Computed values

At the SevenNet-l3i5 (machine-learned potential) level, Co2AgCu [P3m1] shows a formation energy from the elements of 0.2 eV/atom.

At the PBEsol level, calcium zirconate (CaZrO3) [R3c] shows an elastic modulus C13 of 98.60 GPa, an elastic modulus C33 of 197.5 GPa, an elastic modulus C44 of 75.95 GPa, a ν_VRH of 0.289, a longitudinal sound speed in the polycrystalline material of 7.484 km s⁻¹ and a polycrystalline shear wave velocity of 4.074 km s⁻¹.

At the HSE06 level, Ga2Al3P4As(010) [Imm2] (thickness t = 5.8 Å) shows a surface energy σ of 1.0 J m⁻².

At the r2SCAN+SOC level, BaCuSi(100) [P4/nmm] (thickness t = 10.4 Å) shows an electron work function of 2.7 eV.

According to r²SCAN, Hg2ZnSeTe2(010) [Cm] (thickness t = 6.6 Å) has a surface energy σ of 0.2 J m⁻².

According to r²SCAN, AuCuGa2O4(11-20) [P-6m2] (thickness t = 4.5 Å) has an electron affinity χ of 4.2 eV.

According to PBEsol, a neutral W vacancy (site 2 of 2) in TiWN2 [P3m1] (32-atom cell, from the pure elements) has a defect formation enthalpy ΔH_f of 2.0 eV.

At the r²SCAN level, ZrMo3C2N2 [C2/m] shows a N(E) within ~0.4 eV of E_F of 0.283 states/eV per atom.

At the r²SCAN level, CdHg3S2Te2(11-20) [R3m] (thickness t = 8.7 Å) shows an electron affinity χ of 4.4 eV.

According to MS-PBEl, Ga14Se7Bi2Te12 [P1] (pair in the close arrangement) (remark: doubtful: it includes the strain energy of another functional's geometry) has a pair association energy (negative favors association) of -0.474 eV.

At the MACE-MPA-0 (machine-learned potential) level, Ru3IrS8 [R-3] shows a compression modulus of 231 GPa.

At the r²SCAN level, Ni9ZnSi2 [P4/mmm] shows a lattice parameter a of 3.488 Å and a cell parameter along the c axis of 10.47 Å.